Formula, Case, Functional, Remark, Result
CO elimination from gaseous Pd(CO)3⁺ yielding Pd(CO)2⁺, -, ωB97M-V//ωB97X-D3(BJ), not checked against measurements; far from the other functionals, dissociation energy at 0 K 0.69 eV
"Si(001)-(2×1), bare except at the reaction site", "reaction BCl* → B* + Cl* (decomposition of an adsorbed fragment; the group's Cl moves to a surface Si atom that is bonded to its site) bridging neighbouring atoms of two dimers in one row (Si and Si), 2.36 nm² surface cell", HSE06-D3(BJ)//r2SCAN+rVV10, "r2SCAN+rVV10 missed its lab check on barriers; a state with two lone dangling bonds may have a lower, spin-polarized form; the surface rearranged as it relaxed", activation barrier 1.47 eV; reverse barrier 1.15 eV
gaseous HfCl4(C2H4), -, PBE0-D3(BJ), -, shortest Hf-Cl distance (centre to ligand) 2.305 Å; longest Hf-Cl distance (centre to ligand) 2.323 Å; Hf-C distance (centre to ligand) 3.095 Å; intrinsic atomic orbital charge on the central Hf 1.22 e; Bader charge on the central Hf 2.43 e
the gas-phase reaction VOCl3 + NH3 → VOCl2(NH2) + HCl, -, ωB97M(2)//PBE0-D3(BJ), not checked against measurements, reaction enthalpy at 298 K 30.4 kJ/mol
low-density amorphous structure of InGaZnO4 at 5.24 grams per cubic centimetre, "O atom (bonded to 2 Ga and 2 Zn at 1.85 to 2.13 Å), quenched structure 4, no defects", r2SCAN with semicore states, such values missed their lab check; a learned potential made the glass, quadrupole coupling C_Q of ¹⁷O 3.21 MHz
CHCC(CH)CHC* dissociation into CHCCHC* and CHC* on Ru(10-15), -, RPBE//rev-vdW-DF2, -, activation barrier from the adsorbed reactant 0.41 eV
BH3* + Cl* -> BH2* + HCl* on Rh (211), -, r2SCAN+rVV10//rev-vdW-DF2, "the same calculation in rev-vdW-DF2 missed its lab check; probably too high; no saddle, and the path may rise further; the slab's lower magnetic state isn't used; a reactant or product has no intact minimum", energy of the proposed path's top above the separately adsorbed reactants 1.83 eV
"GaMe3 adsorbed on fluorinated monoclinic HfO2(-111), with 18.3 F per nm²", associative (non-dissociative) adsorption at 0.76 nm⁻², r2SCAN+rVV10, "not checked against measurements; the surface is metastable, as it has a lower form", adsorption energy (negative if bound) -0.60 eV
amorphous In-Ga-Zn-O (In:Ga:Zn = 3:1:1), "In atom (with a share of the trapped electrons; neighbours O at 2.16, 2.18, 2.18 and 2.59 Å; nearest metal Zn at 3.03 Å; 2.01 Å from the defect) at an O vacancy (charge 0; the missing O was bonded to 2 In and 1 Zn; nearest metals In at 2.0 Å, Zn at 2.1 Å, In at 2.6 Å, In at 2.7 Å and Ga at 3.4 Å)", HSE06 ΔSCF on r2SCAN geometries, not checked against measurements; a learned potential made the glass; it may ionize in a larger cell, core-level In 3d binding-energy shift (relative to its element's mean in the defect-free film) -0.90 eV
the aqueous cleavage of the Ge-N bond of Ge(OH)3-NHGeH3 (a cluster model of germanium oxynitride) by HF with H3O⁺, "3 further explicit waters, etchant at 1 mol/L, its parts already together, associative path", B3LYP-D4/C-PCM, this method missed its lab check, Gibbs energy rise at 25 °C (between the two points that set ωB97M-V's barrier) 59.4 kJ/mol
amorphous In-Ga-Zn-O (In:Ga:Zn = 2:1:1), "O atom (bonded to 2 In and 1 Ga; 2.56 Å from the defect) at an O vacancy holding two H (charge 0; as two H on metals; the missing O was bonded to 1 In, 1 Ga and 2 Zn; nearest metals In at 1.9 Å, Ga at 2.0 Å, Zn at 2.1 Å, Zn at 2.2 Å and Zn at 3.6 Å)", HSE06 on r2SCAN geometries, "such values missed their lab check; a learned potential made the glass; the sign means little, as η is near 1", quadrupole coupling C_Q of ¹⁷O 4.14 MHz
gaseous Rh(C5Me5)(C2H4), name: (ethylene)(pentamethylcyclopentadienyl)rhodium, PBE0-D3(BJ)//ωB97X-D3(BJ), not checked against measurements, vertical ionization energy 6.18 eV; adiabatic ionization energy 5.85 eV; vertical electron affinity 0.32 eV; adiabatic electron affinity 0.74 eV; anion vertical detachment energy 1.06 eV